Simulation summary

(010) Cs3InSbAs surface [Ima2]
functional: r2SCAN+rVV10
valence band maximum below the vacuum level: 2.22 eV

SrCuTeF [P4/nmm]
functional: r2SCAN+rVV10
average volume per atom: 20.3 Å^3/atom

NiRuAl2 [P4/mmm], (101) surface, no spin
functional: r2SCAN meta-GGA
work function: 4.55 eV

CsLiBe2I3BrCl2 [P1]
functional: r2SCAN+rVV10
ρ: 3.73 g/cm³
energy of cohesion: 3.26 eV/atom

BaLaNb2O3N3 [Pc]
functional: HSE06 hybrid DFT
enthalpy of formation: -2.16 eV/atom

MgAl3 [P4/mmm]
functional: r2SCAN meta-GGA
ρ: 2.52 g/cm³
energy of cohesion: 3.10 eV/atom
electronic density of states at the Fermi level N(EF): 0.371 per eV per atom

NiCuAl2 [P4/mmm]
functional: GGA-PBEsol
enthalpy of formation: -0.46 eV/atom

Ba2Y3Te4F2 [P-3m1]
functional: r2SCAN+rVV10
incompressibility: 58 GPa

TlNbI3Br2Cl [P1]
functional: vdW-DF-cx
ρ: 5.03 g/cm³
formation energy with respect to competing phases: 30 meV atom⁻¹

MoO2Cl2 [Cmc2_1]
functional: r2SCAN with independent particles and HSE06's gap, where absorption reaches 1 per μm
threshold energy hν for an absorption coefficient of 1 per micron: 3.54 eV

(100) Sn4GePI surface [I-4]
functional: r2SCAN meta-GGA
surface energy: 0.26 J/m²

La2ZnSiO6 [P-1]
functional: GGA-PBEsol
average volume per atom: 13.9 Å^3/atom

(105) BiSc5Se4 surface [Immm]
functional: r2SCAN meta-GGA
work function: 3.10 eV

Zr6RuAl2 [P-62m]
functional: r2SCAN meta-GGA
ρ: 6.28 g/cm³
formation energy with respect to competing phases: 34 meV atom⁻¹
energy of cohesion: 5.68 eV/atom
electronic density of states at the Fermi level N(EF): 1.05 per eV per atom

La3YO6 [R-3]
functional: DD-r2SCANH with spin-orbit coupling
calculated bandgap energy: 6.36 eV

Li2Ga3AlAs2Te4 [Cm]
functional: r2SCAN+rVV10
ρ: 4.70 g/cm³
formation energy with respect to competing phases: 36 meV atom⁻¹
energy of cohesion: 3.31 eV/atom